We ran PBE on WTaSi2 (P-6m2) and found that its bulk modulus is 195 GPa.
We ran PBEsol on KHgSb (P6_3/mmc) and found that its volume is 33.5 Å³/atom.